Computed values

Compound, Symmetry, System, Theory, Remark, Result
Ta3WRu2, Imma, "(001) surface, 20.1 Å film", PBEsol, -, surface energy γ 3.02 J/m²
inverse Heusler CoFe2Ge, -, "Cu at the Co position (Cu_Co), 12.5% Cu doping", PBEsol, -, a-axis lattice constant 5.646 angstrom; average distance from the dopant site to its 8 nearest neighbors 2.475 angstrom; relative change in mean atomic volume 0.720 %
Bi2PdLa, No. 12, "neutral La interstitial (La_i), supercell size: 32 atoms, reference: pure elements", PBEsol, -, defect formation energy 0.14 eV
SnPd5Si, No. 123, "Ge at the Si position (Ge_Si), 1/4 substitution", r2SCAN+SOC, doubtful: it includes the strain energy of another functional's geometry, substitutional energy 0.65 eV
GaMg3, -, "(111) thin film, thickness of about 12 Å, with substitution of the outermost Ga by In", SCAN+rVV10, -, work function 3.90 eV
TiBrClI, P21/m, -, HSE06+D3(BJ), doubtful: the cell's symmetry or starting geometry may have kept it from a lower structure, magnetic moment per atom 0.06 μ_B/atom
InCu4Ag, No. 216, "neutral vacancy on the Ag sublattice (V_Ag), 24-atom supercell", r2SCAN, -, N(E) within ~0.4 eV of EF 0.345 states/eV per atom
Sn2Pb2MgSe5, No. 44, "neutral vacancy on the Sn sublattice (V_Sn) (site 2 of 2), supercell size: 30 atoms, reference: pure elements", r2SCAN, -, defect formation energy 0.71 eV